Within r2SCAN+rVV10, the reaction [C5H4N]* + Ru(chd)(CO)3 → [C5H4N]Ru(chd)(CO)2* + CO (Ru(chd)(CO)3 = tricarbonyl(1,3-cyclohexadiene)ruthenium) at a full inhibitor layer of pyridine (bound by pyridine → C5H4N* + ½ H2; 4.7 per nm²) on clean (111) surface of copper (surface cell area 1.48 nm²) (remark: not checked against measurements; a surface atom is drawn up, over an unknown barrier; from a constrained structure, not a true saddle) is found to have a transition-state level, with the zero of energy at the separated reactants of 3.17 eV and an activation barrier from the adsorbed state of 3.62 eV.
The reaction O-H* + HfCp(OMe)3 → O-Hf(C5H5)(OMe)2* + MeOH (HfCp(OMe)3 = (cyclopentadienyl)trimethoxohafnium) at a full inhibitor layer of butanethiol (bound by BuSH + OH* → C4H9S* + H2O; 3.3 per nm²) on amorphous HfO2 surface with an OH density of 6.7 nm⁻² (surface cell area 1.19 nm²) was studied in r2SCAN+rVV10 (remark: not checked against measurements; a surface atom is drawn up, over an unknown barrier; an unconfirmed saddle; one patch of a glass that a learned potential made), where its transition-state level, with the zero of energy at the separated reactants equals 0.26 eV, its activation barrier from the adsorbed state equals 1.01 eV and its inhibitor-induced shift in transition-state energy (inhibited minus uninhibited surface, each at its best site) equals 2.26 eV.
The reaction [C2H5O]* + HfCl4 → Cl* + [C2H5O]HfCl3 at a full inhibitor layer of ethanol (bound by EtOH + OH* → C2H5O* + H2O; 3.4 per nm²) on a-MoO3 with 4.1 OH/nm² (Mo native oxide model) (surface cell area 1.46 nm²) was studied in optB88-vdW//r2SCAN+rVV10 (remark: not checked against measurements; from a constrained structure, not a true saddle; one patch of a glass that a learned potential made), where its transition-state level, with the zero of energy at the separated reactants equals -0.65 eV and its activation barrier from the adsorbed state equals 1.04 eV.
Within r2SCAN+rVV10, the reaction CoCp2 → C10H9Co* + H* (by C-H scission; CoCp2 = bis(cyclopentadienyl)cobalt) at a full inhibitor layer of acetic acid (bound by AcOH → C2H3O2* + ½ H2; 6.8 per nm²) on clean (0001) surface of cobalt (surface cell area 1.47 nm²) (remark: not checked against measurements; an unconfirmed saddle; the inhibitors move aside, over an unknown barrier) is found to have a transition-state level, with the zero of energy at the separated reactants of 2.34 eV, an activation barrier from the adsorbed state of 2.69 eV and an inhibitor-induced shift in transition-state energy (inhibited minus uninhibited surface, each at its best site) of 3.34 eV.
The reaction [C2H3O2]* + RuCpEt(CO)2 → [C2H3O2]Ru(C5H5)Et(CO)* + CO (RuCpEt(CO)2 = dicarbonyl(cyclopentadienyl)(ethyl)ruthenium) at a full inhibitor layer of acetic acid (bound by AcOH + OH* → C2H3O2* + H2O; 3.4 per nm²), less one molecule per cell, on amorphous SiO2 surface with an OH density of 4.1 nm⁻² (surface cell area 1.45 nm²) was studied in r2SCAN+rVV10 (remark: not checked against measurements; an unconfirmed saddle; one patch of a glass that a learned potential made; the slab has a lower form), where its transition-state level, with the zero of energy at the separated reactants equals 1.79 eV and its activation barrier from the adsorbed state equals 2.53 eV.
Within HSE06-D3(BJ)//r2SCAN+rVV10, the reaction O-[C6H11]* + Ru(EtCp)2 → O-Ru(EtCp)* + [C6H11]EtCp* (Ru(EtCp)2 = bis(ethylcyclopentadienyl)ruthenium) at a full inhibitor layer of 3-hexyne (bound by hexyne + H* → C6H11*; 2.8 per nm²), less one molecule per cell, on wurtzite CoO(0001) with 5.7 bridging OH per nm² (a model of cobalt's native oxide) (1.40 nm² cell) (remark: not checked against measurements; a higher saddle may lie on the way; an unconfirmed saddle) is found to have a transition-state level, with the zero of energy at the separated reactants of 2.76 eV and an activation barrier from the adsorbed state of 3.68 eV.
Within ωB97M-V//r2SCAN+rVV10, the reaction Ru(EtCp)* + H2 → RuH(EtCp)* + H* (with that H on an atom that held the fragment) on amorphous Al2O3 at 7.2 OH·nm⁻² bearing the O-Ru(EtCp)* species left when Ru(EtCp)(dmpd) reacts with O-H* and loses its dmpd ligand as Hdmpd (surface cell area 1.11 nm²) (remark: not checked against measurements; one patch of a glass that a learned potential made; the slab has a lower form) is found to have a transition-state level, with the zero of energy at the separated reactants of 0.82 eV and a final-state energy with products adsorbed, relative to reactants at infinite separation of 0.06 eV.
The reaction Ru(tmm)(CO)3 → Ru(tmm)(CO)2* + CO* (Ru(tmm)(CO)3 = tricarbonyl(trimethylenemethane)ruthenium) at a full inhibitor layer of acetic acid (bound by AcOH → C2H3O2* + ½ H2; 7.2 per nm²), less one molecule per cell, on clean (111) surface of platinum (surface cell area 1.67 nm²) was studied in rev-vdW-DF2//r2SCAN+rVV10 (remark: not checked against measurements; a higher saddle may lie on the way; a surface atom is drawn up, over an unknown barrier; from a constrained structure, not a true saddle; includes a rearrangement of the surface; the inhibitors move aside, over an unknown barrier; the top is only an upper limit; the top may be a constrained point on the way into the layer), where its transition-state level, with the zero of energy at the separated reactants equals 2.45 eV and its inhibitor-induced shift in transition-state energy (inhibited minus uninhibited surface, each at its best site) equals 5.45 eV.
Within optB88-vdW//r2SCAN+rVV10, the reaction TaCl5 → TaCl4* + Cl* at a full inhibitor layer of butanethiol (bound by BuSH → C4H9S* + ½ H2; 6.1 per nm²), less one molecule per cell, on bare W(110) (1.48 nm² cell) (remark: not checked against measurements; the inhibitors move aside, over an unknown barrier; the reference layer relaxed to a lower form; the top may be a constrained point on the way into the layer) is found to have a transition-state level, with the zero of energy at the separated reactants of 0.63 eV and an inhibitor-induced shift in transition-state energy (inhibited minus uninhibited surface, each at its best site) of 4.46 eV.
The reaction Ru(tmm)(CO)3 → Ru(tmm)(CO)3* (between the inhibitors; Ru(tmm)(CO)3 = tricarbonyl(trimethylenemethane)ruthenium) at a full inhibitor layer of butyl(dimethylamino)dimethylsilane (bound by SiMe2(nBu)(NMe2) → SiC8H20N* + ½ H2; 1.9 per nm²) on clean (0001) surface of ruthenium (surface cell area 1.57 nm²) was studied in optB88-vdW//r2SCAN+rVV10 (remark: not checked against measurements; the inhibitors move aside, over an unknown barrier; the top may be a constrained point on the way into the layer), where its transition-state level, with the zero of energy at the separated reactants equals -0.37 eV and its activation barrier from the adsorbed state equals 0.26 eV.
The reaction O-[C3H9Si]* + MoCl5 → O-MoCl4* + [C3H9Si]Cl at a full inhibitor layer of (dimethylamino)trimethylsilane (bound by SiMe3(NMe2) + H* → SiC3H9* + C2H7N; 3.3 per nm²), less one molecule per cell, on Si0.5Ge0.5(100) whose mixed Si-Ge dimers bear OH on Si and H on Ge, on alternating sides of the row (surface cell area 1.22 nm²) was studied in HSE06-D3(BJ)//r2SCAN+rVV10 (remark: not checked against measurements; an electron may have moved between the precursor and the surface; its electronic state is in doubt; one random arrangement of the alloy), where its transition-state level, with the zero of energy at the separated reactants equals 1.18 eV and its activation barrier from the adsorbed state equals 2.31 eV.
Within HSE06-D3(BJ)//r2SCAN+rVV10, the reaction Ru(EtCp)2 → Ru(EtCp)* + EtCp* (Ru(EtCp)2 = bis(ethylcyclopentadienyl)ruthenium) at a full inhibitor layer of aniline (bound by aniline + OH* → C6H6N* + H2O; 4.9 per nm²) on hydroxylated wurtzite ZnO(0001), with 5.6 bridging OH per nm² (1.44 nm² cell) (remark: not checked against measurements; from a constrained structure, not a true saddle; the polar slab has an unscreened field) is found to have a transition-state level, with the zero of energy at the separated reactants of 9.36 eV, an activation barrier from the adsorbed state of 10.17 eV and an inhibitor-induced shift in transition-state energy (inhibited minus uninhibited surface, each at its best site) of 8.83 eV.
The reaction Ta(NMe2)5 → Ta(NMe2)4* + NMe2* (Ta(NMe2)5 = pentakis(dimethylamido)tantalum) at a full inhibitor layer of aniline (bound by aniline → C6H6N* + ½ H2; 3.9 per nm²), less one molecule per cell, on clean distorted cubic-phase TaN(100) (surface cell area 1.54 nm²) was studied in r2SCAN+rVV10 (remark: not checked against measurements; from a constrained structure, not a true saddle; its electronic state is in doubt; the ideal slab's distortion is peculiar to this cell), where its transition-state level, with the zero of energy at the separated reactants equals 1.17 eV, its activation barrier from the adsorbed state equals 2.27 eV and its inhibitor-induced shift in transition-state energy (inhibited minus uninhibited surface, each at its best site) equals 3.90 eV.
Within ωB97M-V//r2SCAN+rVV10, the reaction [C8H18O3P]* + Mo(CO)6 → [C8H18O3P]Mo(CO)5* + CO at a full inhibitor layer of octylphosphonic acid (bound by OctPO3H2 + NH2* → PC8H18O3* + NH3; 4.3 per nm²), less one molecule per cell, on a-Si3N4 with 4.3 NH2/nm² and 4.3 NH/nm² (surface cell area 1.16 nm²) (remark: not checked against measurements; its edge-sharing tetrahedra may be unusually reactive; one patch of a glass that a learned potential made; the reference layer relaxed to a lower form; the slab has a lower form) is found to have a transition-state level, with the zero of energy at the separated reactants of 1.22 eV, an activation barrier from the adsorbed state of 1.76 eV, a final-state energy with products adsorbed, relative to reactants at infinite separation of 0.42 eV and an E(separated products) − E(separated reactants) of 0.43 eV.
The reaction [C4H9S]* + Ru(EtCp)2 → EtCp* + [C4H9S]Ru(EtCp) (Ru(EtCp)2 = bis(ethylcyclopentadienyl)ruthenium) at a full inhibitor layer of butanethiol (bound by BuSH → C4H9S* + H*; 4.4 per nm²) on bare NiSi(010), in the setting Pnma, whose b is the shortest axis (1.13 nm² cell) was studied in optB88-vdW//r2SCAN+rVV10 (remark: not checked against measurements; from a constrained structure, not a true saddle; the slab has a lower form), where its transition-state level, with the zero of energy at the separated reactants equals 4.29 eV and its activation barrier from the adsorbed state equals 5.34 eV.
The reaction O-H* + MoO2Cl2 → O-MoO2Cl* + HCl at a full inhibitor layer of trimethoxy(propyl)silane (bound by Si(nPr)(OMe)3 + H* → SiC5H13O2* + CH4O; 2.0 per nm²) on OH-terminated a-WO3 (4.1 OH/nm²) as a model for tungsten native oxide (surface cell area 1.46 nm²) was studied in ωB97M-V//r2SCAN+rVV10 (remark: not checked against measurements; from a constrained structure, not a true saddle; one patch of a glass that a learned potential made), where its transition-state level, with the zero of energy at the separated reactants equals 0.33 eV, its activation barrier from the adsorbed state equals 1.07 eV and its inhibitor-induced shift in transition-state energy (inhibited minus uninhibited surface, each at its best site) equals 0.54 eV.
Within rev-vdW-DF2//r2SCAN+rVV10, the reaction [C6H5N]H* + Hf(NMe2)4 → [C6H5N]Hf(NMe2)3* + HNMe2 (Hf(NMe2)4 = tetrakis(dimethylamido)hafnium) at a full inhibitor layer of aniline (bound by aniline → C6H6N* + ½ H2; 3.0 per nm²) on clean (111) surface of rhodium (surface cell area 0.99 nm²) (remark: not checked against measurements; its electronic state is in doubt; r2SCAN+rVV10's magnetism here may be an artefact) is found to have a transition-state level, with the zero of energy at the separated reactants of -0.20 eV, an activation barrier from the adsorbed state of 0.75 eV, a final-state energy with products adsorbed, relative to reactants at infinite separation of -0.88 eV and an E(separated products) − E(separated reactants) of -0.28 eV.
Within optB88-vdW//r2SCAN+rVV10, the reaction [C7H8N]* + MoCl5 → Cl* + [C7H8N]MoCl4 at a full inhibitor layer of p-toluidine (bound by toluidine → C7H8N* + ½ H2; 5.6 per nm²) on bare TiN(100) surface (surface cell area 1.78 nm²) (remark: not checked against measurements; from a constrained structure, not a true saddle) is found to have a transition-state level, with the zero of energy at the separated reactants of 6.89 eV.
Within RPBE//r2SCAN+rVV10, the reaction Ru(cymene)(chd) → Ru(cymene)* + chd* (Ru(cymene)(chd) = (1,3-cyclohexadiene)(p-cymene)ruthenium) on clean (110) surface of molybdenum (surface cell area 1.12 nm²) (remark: r2SCAN+rVV10 missed its lab check on barriers; a higher saddle may lie on the way; crowded by its periodic images) is found to have a transition-state level, with the zero of energy at the separated reactants of 0.83 eV.
The reaction Ru(dmbd)(CO)3 → C9H9O3Ru* + H* (by C-H scission; Ru(dmbd)(CO)3 = tricarbonyl(2,3-dimethylbutadiene)ruthenium) on bare NiAl(110) (0.92 nm² cell) was studied in r2SCAN+rVV10 (remark: this method missed its lab check on barriers; other bonds change too), where its transition-state level, with the zero of energy at the separated reactants equals -0.62 eV.